PBE0-D3(BJ) on r²SCAN+rVV10 geometries run on InGaZnO4 with an amorphous structure, reaction In-O + H2O → In-OH + H-O of one molecule with one In-O bond, at one 2.09 Å bond picked as typical, with the attacked In bonded to 5 O, and the leaving O to 1 Ga, 1 Zn and 1 In at angles of 102° and 137° to the bond (remark: the same calculation in r2SCAN+rVV10 missed its lab check on reaction energies; a learned potential made the glass; other bonds change too; the search is unsure in glasses with a metal; the attacked bond doesn't fully break; the search may have missed a lower form) finished: reaction energy (from the free gas and the empty glass, negative if favourable) = 1.21 eV
HSE run on monoclinic zirconium dioxide, Ge-F pair (Ge_Zr–F_i), most stable geometry for each charge state (remark: not checked against measurements) finished: transition level above the valence band top at a hydrostatic volume change of -1.5% (-1/-3) = 4.095 eV, transition level above the valence band top at a hydrostatic volume change of +1.5% (-1/-3) = 3.800 eV, transition level above the valence band top at -2% biaxial strain in the (001) plane (-1/-3) = 4.297 eV, transition level above the valence band top at +2% biaxial strain in the (001) plane (-1/-3) = 3.619 eV, transition level above the valence band top at -1% strain under uniaxial stress along [100] (-1/-3) = 4.052 eV
rev-vdW-DF2//r²SCAN+rVV10 run on amorphous SiO2 with 4.1 OH/nm², Mo(CO)6 adsorbed on a full inhibitor layer of butyltrihydroxysilane (bound by Si(nBu)(OH)3 + H* → SiC4H11O2* + H2O; 2.8 per nm²), less one molecule per cell,, A = 1.45 nm² per cell (remark: not checked against measurements; one patch of a glass that a learned potential made; the slab has a lower form) finished: molecular adsorption energy (negative if bound) = -0.66 eV
r²SCAN+rVV10 run on a free-standing (101) film of 12 cation layers cut from polar orthorhombic (Pca21) HfO2, polar axis c, with 3 H2O taken up on each face and 1 × (H⁺ taken off on the positive face and H⁺ added on the negative face) per 36 Å² cell (remark: not checked against measurements) finished: mean bond length in cation layer 7 (counted from the polarization's positive face) = 2.131 Å, mean bond length in cation layer 8 (counted from the polarization's positive face) = 2.131 Å, mean bond length in cation layer 9 (counted from the polarization's positive face) = 2.131 Å, mean bond length in cation layer 10 (counted from the polarization's positive face) = 2.131 Å, mean bond length in cation layer 11 (counted from the polarization's positive face) = 2.133 Å, mean bond length in cation layer 12 (counted from the polarization's positive face) = 2.111 Å
ωB97X-D3(BJ) run on gaseous NbBr5, name: niobium pentabromide finished: shortest Nb-Br distance (center to ligand) = 2.401 Å, longest Nb-Br distance (center to ligand) = 2.450 Å, smallest Br-Nb-Br angle = 90 degrees, largest Br-Nb-Br angle = 180 degrees
transition-state theory on rev-vdW-DF2//r²SCAN+rVV10 run on bare Ru(0001), reaction HfCl4 → HfCl3* + Cl* at a full inhibitor layer of diethyl disulfide (bound by Et2S2 → 2 C2H5S*; 2.5 per nm²), less one molecule per cell,, 1.57 nm² cell, gas at 10 Pa (remark: not checked against measurements; from a constrained structure, not a true saddle; the inhibitors move aside, over an unknown barrier; with estimated vibrations) finished: Arrhenius activation energy of the reaction from the adsorbed state (250 °C) = 0.29 eV, log10 of the rate constant of the reaction from the adsorbed state in s⁻¹ (250 °C) = 10.3, log10 of the reverse rate constant in s⁻¹ (250 °C) = 10.6, log10 of the forward rate per site in s⁻¹, ignoring the reverse reaction (250 °C) = 4.1
r²SCAN+rVV10 run on Si(111) whose top-layer Si atoms each carry one H, etch step (*Si)2SiF2 + HCl(g) → (*Si)SiClF2 + *SiH (HCl breaking the Si-Si back bond; once the site has reacted with 1 HF), surface area of 1.15 nm² per cell finished: Si-Cl distance at the transition state (a bond that the reaction forms) = 2.65 Å, Si-H distance at the transition state (a bond that the reaction forms) = 1.81 Å, Cl-H distance at the transition state (a bond that the reaction breaks) = 1.67 Å, Si-Si distance at the transition state (a bond that the reaction breaks) = 2.70 Å, lower bound on the transition state's imaginary frequency = 719 cm-1